{"compound": "Zr2Ta3Ge4", "space_group": "P21/c", "system": "Nb substituting for Ta (14-fold site), 1 in 12", "method": "PET-MAD-S 1.6 (machine-learned potential)", "substitution energy [eV]": -0.24}
{"compound": "ZrTi3V8", "space_group": "P3m1", "system": "Hf substituting for Ti (next to 1 Ti, 12 V and 3 Zr), 1 in 9", "method": "DFT (r2SCAN)", "substitution energy [eV]": -0.29}
{"compound": "Ge", "space_group": "P-3m1", "system": "substitutional Ir impurity, 1 of 36 replaced", "method": "DFT (PBEsol)", "remark": "doubtful", "substitution energy [eV]": 0.80}
{"compound": "PbCd3S4", "space_group": "Cm", "system": "Cl substituting for S (next to 3 Cd), 1 in 16", "method": "SevenNet-l3i5 (machine-learned potential)", "substitution energy [eV]": -0.47}
{"compound": "Sr2IrAuC", "space_group": "P4/mmm", "system": "P substitutional on C, 1 of 6 replaced", "method": "hybrid DFT (HSE06)", "substitution energy [eV]": -1.34}
{"compound": "Zr6GaBi", "space_group": "Pm-3", "system": "Sc substitutional on Zr, 1 of 24 replaced", "method": "BEEF-vdW", "remark": "doubtful: it includes the strain energy of another functional's geometry", "substitution energy [eV]": -0.08}
{"compound": "V5MoFe2", "space_group": "I4/mmm", "system": "W substitutional on Mo, 1 of 4 replaced", "method": "MS-PBEl", "remark": "doubtful: it includes the strain energy of another functional's geometry", "substitution energy [eV]": 0.15}
{"compound": "W2NCl8", "space_group": "P-1", "system": "Br substitutional on Cl (site 4 of 4), 1 of 24 replaced", "method": "r2SCAN+rVV10", "substitution energy [eV]": 0.38}
{"compound": "Hf2Ga2Al", "space_group": "P4/mbm", "system": "Sc substituting for Hf, 1 in 16", "method": "MS-PBEl", "remark": "doubtful: it includes the strain energy of another functional's geometry", "substitution energy [eV]": -0.43}
{"compound": "Y2Sc5AlN8", "space_group": "C2/m", "system": "O substituting for N (next to 4 Sc and 2 Y), 1 in 16", "method": "MACE-MPA-0 (machine-learned potential)", "substitution energy [eV]": -3.61}
{"compound": "Ag2SnGeBr6", "space_group": "R3", "system": "I substitutional on Br (site 1 of 2), 1 of 18 replaced", "method": "DFT (r2SCAN)", "substitution energy [eV]": 0.37}
{"compound": "MgTi5Ni6", "space_group": "C2/m", "system": "Ta substitutional on Ti (site 2 of 3), 1 of 10 replaced", "method": "hybrid DFT (HSE06)", "substitution energy [eV]": 0.61}